DFT results

N on O's site next to N on O's site in cubic Y2O3 (Ia-3) (charge -1, spin 1/2, about C2 symmetry) was studied in r2SCAN on HSE06 geometries (remark: this charge is never the stable one), where its net spin magnetization summed over all N sites equals 0.92 electrons, its net spin magnetization summed over all O sites equals 0.05 electrons and its net spin magnetization summed over all Y sites equals 0.02 electrons.